First-principles data

Crystal & Space group & Case & Theory & Result \\
\hline
(31-1)-oriented Ca$_2$V$_3$O$_8$ surface & No. 12 & terminated by 2 O over VO & r2SCAN+U & filled surface states above valence top 0.24 eV; tensile surface stress averaged over directions 0.5 N/m \\
(010)-oriented AgNiF$_5$ surface & No. 15 & terminated by a half layer of F over 3 F, from the bulk band edges & r2SCAN+U & ionization energy 9.1 eV \\